At the PBEsol level, a (101) slab of rutile SnO$_{2}$ (8.0 Å thick film) shows an ionization potential of 7.25 eV. When SnO2 (P42/mnm) is measured, the ionisation energy is 8.6 eV.

At the SCAN+rVV10 level, a sheet of monoclinic SnGeSTe (space group No. 6) (2 ML) (remark: doubtful) shows an ionization potential of 5.03 eV.

According to r²SCAN+D3(BJ), a (11$\bar{2}$0) slab of rhombohedral CdS (space group No. 160) (10.3 Å thick film) has an ionization potential of 6.28 eV. As measured, CdS (P63mc) has an ionisation energy of 7.21 eV.

At the r2SCAN level, a (100) slab of tetragonal CsNaPo (space group No. 129) (8.0 Å thick film) shows an ionization potential of 3.86 eV.

At the PBEsol level, a (110) slab of orthorhombic In$_{4}$HgSe$_{3}$ (space group No. 31) (12.0 Å thick film) shows an ionization potential of 4.25 eV.

According to LDA, a (110) slab of orthorhombic BiNbO$_{4}$ (space group No. 36) (11.3 Å thick film) has an ionization potential of 6.75 eV.

At the HISS+SOC level, a (100) slab of orthorhombic CdHg$_{2}$S$_{3}$ (space group No. 36) (12.4 Å thick film) shows an ionization potential of 6.12 eV.

At the r²SCAN+D3(BJ) level, a sheet of monoclinic Hf$_{4}$SnS$_{10}$ (space group No. 12) (thickness 1 layer) shows an ionization potential of 6.81 eV.